Computed values

r2SCAN gives a Ga atom (bonded to 5 O; 3.92 Å from the defect) at an O vacancy (charge 0; the missing O was bonded to 1 In and 2 Ga; nearest metals In at 1.4 Å, Ga at 1.5 Å, Ga at 2.5 Å, In at 3.4 Å and Ga at 3.6 Å) in amorphous In-Ga oxide (In:Ga = 1:5) (remark: not checked against measurements; a learned potential made the glass; with the core hole its sign may differ) an initial-state contribution to the Ga 1s binding energy shift from the average over Ga atoms in the defect-free film of 0.35 eV and a Ga 1s binding energy shift in the initial-state approximation, relative to the same atom without the defect of -0.13 eV.

r2SCAN predicts that a Ga atom (bonded to 3 O and 1 H; to 4 O without the defect; 1.73 Å from the defect) at an O vacancy holding one H (charge +1; as H on metal; the missing O was bonded to 3 Ga; nearest metals Ga at 1.6 Å, Ga at 1.9 Å, Ga at 3.0 Å, Ga at 3.2 Å and Ga at 3.6 Å) in non-crystalline Ga-Zn oxide of metal composition Ga:Zn = 5:1 (remark: not checked against measurements; a learned potential made the glass; includes a lasting rearrangement of the glass; without the cell's charged background, about 0.2 eV higher per unit of positive charge; with the core hole its sign may differ) has an initial-state contribution to the Ga 1s binding energy shift from the average over Ga atoms in the defect-free film of 0.97 eV and a Ga 1s binding energy shift in the initial-state approximation, relative to the same atom without the defect of 0.61 eV.

r2SCAN gives a Ga atom (bonded to 4 O; 3.93 Å from the defect) at interstitial H (charge -1; as a hydroxyl; nearest metals Zn at 2.3 Å, Ga at 2.4 Å, Ga at 2.5 Å, Zn at 2.6 Å and Ga at 3.3 Å) in non-crystalline Ga-Zn oxide of metal composition Ga:Zn = 2:1 (remark: not checked against measurements; a learned potential made the glass; it may ionize in a larger cell; metals trap two of the electrons; without the cell's charged background, about 0.2 eV higher per unit of positive charge; with the core hole its sign may differ) an initial-state contribution to the Ga 1s binding energy shift from the average over Ga atoms in the defect-free film of -0.15 eV and a Ga 1s binding energy shift in the initial-state approximation, relative to the same atom without the defect of -0.41 eV.

r2SCAN gives a Ga atom (bonded to 4 O; to 5 O without the defect; 2.32 Å from the defect) at an O vacancy (charge +2; the missing O was bonded to 2 In, 1 Ga and 1 Zn; nearest metals Zn at 2.3 Å, Ga at 2.3 Å, In at 2.4 Å, In at 2.4 Å and Zn at 3.7 Å) in amorphous InGaZnO₄ quenched at 3 K/ps (remark: not checked against measurements; a learned potential made the glass; without the cell's charged background, about 0.2 eV higher per unit of positive charge; with the core hole its sign may differ) an initial-state contribution to the Ga 1s binding energy shift from the average over Ga atoms in the defect-free film of 0.14 eV and a Ga 1s binding energy shift in the initial-state approximation, relative to the same atom without the defect of 0.25 eV.

r2SCAN predicts that a Ga atom (bonded to 4 O; 2.84 Å from the defect) at interstitial H (charge +1; as a hydroxyl; nearest metals Ga at 2.4 Å, In at 2.8 Å, Ga at 2.8 Å, In at 3.0 Å and Ga at 3.1 Å) in non-crystalline In-Ga oxide of metal composition In:Ga = 1:2 (remark: not checked against measurements; a learned potential made the glass; without the cell's charged background, about 0.2 eV higher per unit of positive charge; with the core hole its sign may differ) has an initial-state contribution to the Ga 1s binding energy shift from the average over Ga atoms in the defect-free film of -0.02 eV and a Ga 1s binding energy shift in the initial-state approximation, relative to the same atom without the defect of 0.17 eV.

r2SCAN gives a Ga atom (bonded to 5 O; 3.75 Å from the defect) at an O vacancy with one H 4.3 Å away (charge -1; as H on metal; the missing O was bonded to 1 In and 2 Ga; the metals nearest to the vacant site are Ga at 1.6 Å, Ga at 1.7 Å, In at 1.8 Å, Ga at 2.7 Å and Ga at 4.2 Å) in amorphous In-Ga oxide (In:Ga = 1:1) (remark: not checked against measurements; a learned potential made the glass; metals trap two of the electrons, and in HSE06 such forms are almost never as stable as charge +1; without the cell's charged background, about 0.2 eV higher per unit of positive charge; with the core hole its sign may differ) an initial-state contribution to the Ga 1s binding energy shift from the average over Ga atoms in the defect-free film of -0.03 eV and a Ga 1s binding energy shift in the initial-state approximation, relative to the same atom without the defect of 0.06 eV.